| Formula | Case | Theory | Remark | ⁶⁷Zn quadrupolar coupling constant C_Q [MHz] | η_Q |
|---|---|---|---|---|---|
| amorphous Ga-Zn oxide (Ga:Zn = 2:1) | Zn atom (bonded to 4 O; 2.53 Å from the defect) at interstitial H (charge -1; as a hydroxyl; nearest metals Zn at 2.4 Å, Zn at 2.5 Å, Zn at 2.6 Å, Zn at 2.8 Å and Ga at 2.8 Å) | DFT (r2SCAN) | such values missed their lab check; a learned potential made the glass; metals trap two of the electrons, and in HSE06 such forms are almost never as stable as charge +1; includes a lasting rearrangement of the glass | 29.0 | 0.43 |